Computed values

With DFT-r2SCAN, we obtain for the (116) facet of Ni₃CdZn₂Al₁₂ (space group I4₁/amd) (NM calculation) a surface energy γ of 1.2 J m-2.
With Meep, on r2SCAN, we obtain for Ir₃B (space group R3̄c) an extinction ratio of the wire grid at 248 nm of 33.5 dB and a transmission of the wire grid at 248 nm of 44 %.
Calculations on K₄Li₂WNiAs₄ (space group I222) with r2SCAN+rVV10 yield a bulk modulus of 34 GPa.
Calculations on AlGeSi₃Te (space group R3̄m) with r2SCAN+rVV10 yield a net magnetization of 0.0 Bohr magnetons per atom.
With r2SCAN+rVV10, we obtain for NaNiGa₂ (space group Cmcm) a volume of 18 Å³/atom.
With DD-r2SCANH with spin-orbit coupling, we obtain for Cs₂ScRe(CN)₆ (space group Fm3̄m) a calculated band gap Eg of 3.5 eV.
Calculations on MoRe3 (space group P63/mmc) with DFT-r2SCAN yield a volume of 15 Å³/atom.
With DFT-r2SCAN, we obtain for CuNi₃O₆ (space group Cmmm) a calculated band gap Eg of 0.0 eV.
Calculations on ZnAl2GeN4 (space group I-4) with DFT-HSE06 yield a calculated min. direct gap of 4.12 eV, a theoretical density of 4.75 g/cm^3 and a signed distance to the hull of all other phases (positive above) of 26 meV per atom.
With r2SCAN+U+rVV10, we obtain for molybdenum oxytrifluoride (space group Cm) (remark: without scattering by spins) a r2SCAN+U phonon thermal conductivity in the a direction at 300 K from Boltzmann transport theory of 5.89 W/mK, a b-axis κL at 300 K from the phonon BTE with r2SCAN+U of 1.34 W/mK, a κL along c at 300 K (r2SCAN+U, phonon BTE) of 6.25 W/mK, an average lattice thermal conductivity of the isotopically pure crystal at 300 K (BTE, r2SCAN+U) of 4.53 W/mK and a largest principal value of the r2SCAN+U BTE lattice thermal conductivity tensor at 300 K of 6.29 W/mK.
With DFT-r2SCAN, we obtain for the (10-13) surface of Mo2Zn3Ga (space group P63/mmc) a surface energy γ of 1.8 J m-2.
Calculations on InGaSe3 (space group P61) with r2SCAN+rVV10 yield a theoretical density of 5.26 g/cm^3, a signed distance to the hull of all other phases (positive above) of -10 meV per atom and a cohesive energy of 3.44 eV atom⁻¹.